DFT results

Compound & Case & Theory & Orientationally averaged static dielectric constant, clamped cell & Smallest principal component of the clamped static dielectric tensor & Intermediate principal component of the static permittivity tensor (clamped) & Largest principal low-frequency dielectric constant, clamped (fixed strain) \\
\hline
P21/c monoclinic phase of Hf$_{0.5}$Zr$_{0.5}$O$_{2}$ with Sc dopants at 12.5% of cation sites and charge-neutralizing O vacancies at 3.12% of sites & 0 GPa, Hf$_{14}$Zr$_{14}$Sc$_{4}$O$_{62}$ quasirandom supercell, single configuration & DFT-r2SCAN & 18.2 & 15.7 & 19.1 & 19.9 \\